Relaxed structures from a DFT study of the aqueous cleavage of the W-O bond of WO2(OH)-OWO2OH (a cluster model of WO3) by HBr; 3 further explicit waters, its parts already together

They can include metastable forms and fragments. Learned potentials proposed many of the starting structures.

An intermediate (1 Br, 9 H, 10 O and 2 W atoms, singlet), relaxed in B3LYP-D4 in a continuum of water:
22
pbc="F F F"
O 3.03 -0.874 -0.696
W 1.511 -0.959 0.123
O 2.086 -2.09 1.575
O 2.048 0.608 1.71
O 0.673 0.663 -0.506
W -0.569 1.645 -1.535
O -0.323 3.241 -0.907
O 0.206 1.692 -3.084
O -1.322 -0.508 -2.035
Br -2.941 2.159 -2.463
O -1.872 1.069 0.259
O -0.477 -0.877 1.536
O 0.559 -2.069 -0.837
H 2.115 0.316 2.635
H -1.466 -0.694 -2.976
H 1.529 1.43 1.708
H 1.454 -2.365 2.258
H -1.472 0.331 0.786
H -0.946 -1.728 1.571
H -0.313 -0.627 2.462
H -0.704 -1.206 -1.703
H -2.805 0.844 0.119

The reactants' complex (1 Br, 9 H, 10 O and 2 W atoms, singlet), relaxed in B3LYP-D4 in a continuum of water:
22
pbc="F F F"
O 0.37 -2.346 -0.338
W 0.555 -1.197 1.077
O 0.141 -2.225 2.377
O 2.429 -1.256 1.337
O -1.168 -0.343 0.761
W -2.224 0.642 -0.405
O -3.668 -0.214 -0.826
O -1.269 0.887 -1.848
O -2.695 2.278 0.36
Br -0.111 3.628 1.546
O 0.707 0.602 2.293
O 1.26 0.355 -0.529
O -0.191 -1.647 -2.713
H 3.062 -0.638 0.936
H -1.936 2.854 0.692
H 0.198 -2.067 -1.323
H 1.559 0.73 2.747
H 0.41 1.506 1.976
H 0.57 0.672 -1.148
H 1.997 0.054 -1.087
H -0.588 -0.756 -2.612
H 0.592 -1.519 -3.272

The reactants' complex (1 Br, 9 H, 10 O and 2 W atoms, singlet), relaxed in B3LYP-D4 in a continuum of water:
22
pbc="F F F"
O 1.204 2.696 -0.825
W 0.002 1.466 -0.939
O -1.16 2.121 -2.031
O -1.098 2.075 0.741
O 0.918 0.207 -2.073
W 2.01 -1.314 -2.013
O 1.102 -2.789 -1.294
O 2.527 -1.736 -3.61
O 3.412 -0.955 -1.061
Br -0.261 -2.441 1.702
O -1.519 0.549 2.726
O 1.037 0.437 0.804
O -1.38 -0.349 -0.661
H -1.943 2.514 0.54
H 0.732 -0.45 1.119
H 0.823 -2.784 -0.342
H -1.263 1.434 1.543
H -1.253 -0.374 2.523
H 2.001 0.368 0.691
H -1.127 -1.058 -0.024
H -2.467 0.503 2.929
H -2.3 -0.12 -0.446
